r2SCAN+U gives Sr2MnTaO6 in C2/m a CBM effective mass of 1.00 m₀.